| formula | symmetry | functional | remark | enthalpy of formation [eV/atom] |
|---|---|---|---|---|
| NiGeF4 | Pmn21 | DFT (PBEsol) | - | -1.7 |
| VNi2Te6 | #12 | rVV10 | - | -0.2 |
| CsK2AsO4 | #121 | r2SCAN meta-GGA | - | -1.9 |
| YTiGe | #139 | PET-OMat-S (machine-learned potential) | - | -0.7 |
| MgMnCuPt | #216 | MACE-MPA-0 (machine-learned potential) | not the ground state | -0.3 |
| AsInPbCl6 | #149 | DFT (PBEsol) | - | -0.9 |
| Ba2Zn7Al | #115 | HSE06 hybrid DFT | doubtful: it includes the strain energy of another functional's geometry | -0.2 |
| NaCuZrSe3 | #63 | r2SCAN meta-GGA | - | -1.3 |
| AgAlS2 | #166 | RPA@r2SCAN | - | -1.0 |
| Cu5Al6 | #71 | HSE06 hybrid DFT | - | -0.2 |
| Nb2Pd | Fmmm | TM | - | -0.2 |
| Co3NiSe4S4 | #12 | rVV10 | - | -0.4 |
| Sr2PdGa3 | Fmmm | BEEF-vdW | - | -0.6 |
| Nb3VS10 | Pm | r2SCAN+D3(BJ) | - | -0.9 |
| HgPb2Sn2Te5 | #160 | SevenNet-0 (machine-learned potential) | - | -0.3 |
| CsTlIn2ICl3 | Cm | DFT-LDA | doubtful: it includes the strain energy of another functional's geometry | -1.1 |